Calculated properties

At the r2SCAN level, the (100) surface plane of Ca₂PbSSe₃Sr (P4/mmm, tetragonal) shows a specific surface energy of 0.33 J m⁻².
At the G0W0 with spin-orbit coupling level, ordered Mg₀.₅Zn₀.₅S (P4̄m2, tetragonal) shows a calculated band gap of 4.50 eV.